Within a learned potential, on a structure that the potential relaxed and DFT didn't, CaPbN (space group P4/nmm) is found to have a mean atomic volume of the structure optimised with a machine-learned potential and not with DFT of 20.74 Å³ per atom, a formation energy from a machine-learning potential on its own relaxed structure without DFT relaxation of -0.450 eV/atom and a machine-learned force field energy above the hull of competing phases (MLFF-optimised geometry, not optimised by DFT) of 67 meV atom⁻¹.
tetragonal Bi4GaW5Ta4Cs (space group P4/mmm) was studied in a learned potential, on a structure that the potential relaxed and DFT didn't, where its mean atomic volume of the structure optimised with a machine-learned potential and not with DFT equals 23.43 Å³ per atom, its formation energy from a machine-learning potential on its own relaxed structure without DFT relaxation equals 0.067 eV/atom and its machine-learned force field energy above the hull of competing phases (MLFF-optimised geometry, not optimised by DFT) equals 266 meV atom⁻¹.
Within a learned potential, on a structure that the potential relaxed and DFT didn't, Y4ZrN5 (space group P-6m2) is found to have a mean atomic volume of the structure optimised with a machine-learned potential and not with DFT of 13.93 Å³ per atom, a formation energy from a machine-learning potential on its own relaxed structure without DFT relaxation of -1.805 eV/atom and a machine-learned force field energy above the hull of competing phases (MLFF-optimised geometry, not optimised by DFT) of 136 meV atom⁻¹.
Within a learned potential, on a structure that the potential relaxed and DFT didn't, tetragonal Y4AgAs5 (yttrium silver arsenide) (space group I4/m) is found to have a mean atomic volume of the structure optimised with a machine-learned potential and not with DFT of 23.61 Å³ per atom, a formation energy from a machine-learning potential on its own relaxed structure without DFT relaxation of -1.226 eV/atom and a machine-learned force field energy above the hull of competing phases (MLFF-optimised geometry, not optimised by DFT) of 195 meV atom⁻¹.
cubic Ni-Zn compound NiZn3 (space group Pm-3m) was studied in a learned potential, on a structure that the potential relaxed and DFT didn't, where its mean atomic volume of the structure optimised with a machine-learned potential and not with DFT equals 12.87 Å³ per atom, its formation energy from a machine-learning potential on its own relaxed structure without DFT relaxation equals -0.175 eV/atom and its machine-learned force field energy above the hull of competing phases (MLFF-optimised geometry, not optimised by DFT) equals 40 meV atom⁻¹.
Within a learned potential, on a structure that the potential relaxed and DFT didn't, tetragonal CaSr4Si2HI (space group I4/mcm) is found to have a mean atomic volume of the structure optimised with a machine-learned potential and not with DFT of 30.32 Å³ per atom, a formation energy from a machine-learning potential on its own relaxed structure without DFT relaxation of -0.655 eV/atom and a machine-learned force field energy above the hull of competing phases (MLFF-optimised geometry, not optimised by DFT) of 111 meV atom⁻¹.
orthorhombic ScTa2N2 (scandium tantalum nitride) (space group Immm) was studied in a learned potential, on a structure that the potential relaxed and DFT didn't, where its mean atomic volume of the structure optimised with a machine-learned potential and not with DFT equals 12.74 Å³ per atom, its formation energy from a machine-learning potential on its own relaxed structure without DFT relaxation equals -1.220 eV/atom and its machine-learned force field energy above the hull of competing phases (MLFF-optimised geometry, not optimised by DFT) equals 233 meV atom⁻¹.
Within a learned potential, on a structure that the potential relaxed and DFT didn't, tetragonal W9InAs2 (tungsten indium arsenide) (space group P4/mmm) is found to have a mean atomic volume of the structure optimised with a machine-learned potential and not with DFT of 16.77 Å³ per atom, a formation energy from a machine-learning potential on its own relaxed structure without DFT relaxation of 0.042 eV/atom and a machine-learned force field energy above the hull of competing phases (MLFF-optimised geometry, not optimised by DFT) of 116 meV atom⁻¹.
Within a learned potential, on a structure that the potential relaxed and DFT didn't, tetragonal KYTi2O6 (potassium yttrium titanium oxide) (space group P4/mmm) is found to have a mean atomic volume of the structure optimised with a machine-learned potential and not with DFT of 14.40 Å³ per atom, a formation energy from a machine-learning potential on its own relaxed structure without DFT relaxation of -3.314 eV/atom and a machine-learned force field energy above the hull of competing phases (MLFF-optimised geometry, not optimised by DFT) of 17 meV atom⁻¹.
tetragonal Pd-Al-Pb compound Pd5AlPb2 (space group I4/mmm) was studied in a learned potential, on a structure that the potential relaxed and DFT didn't, where its mean atomic volume of the structure optimised with a machine-learned potential and not with DFT equals 18.16 Å³ per atom, its formation energy from a machine-learning potential on its own relaxed structure without DFT relaxation equals -0.366 eV/atom and its machine-learned force field energy above the hull of competing phases (MLFF-optimised geometry, not optimised by DFT) equals 166 meV atom⁻¹.
Within a learned potential, on a structure that the potential relaxed and DFT didn't, cubic Au4HgSb12 (gold mercury antimonide) (space group Im-3) is found to have a mean atomic volume of the structure optimised with a machine-learned potential and not with DFT of 26.62 Å³ per atom, a formation energy from a machine-learning potential on its own relaxed structure without DFT relaxation of 0.026 eV/atom and a machine-learned force field energy above the hull of competing phases (MLFF-optimised geometry, not optimised by DFT) of 61 meV atom⁻¹.
rhombohedral Ti2Be15Si2 (titanium beryllium silicide) (space group R-3m) was studied in a learned potential, on a structure that the potential relaxed and DFT didn't, where its mean atomic volume of the structure optimised with a machine-learned potential and not with DFT equals 9.32 Å³ per atom, its formation energy from a machine-learning potential on its own relaxed structure without DFT relaxation equals -0.093 eV/atom and its machine-learned force field energy above the hull of competing phases (MLFF-optimised geometry, not optimised by DFT) equals 84 meV atom⁻¹.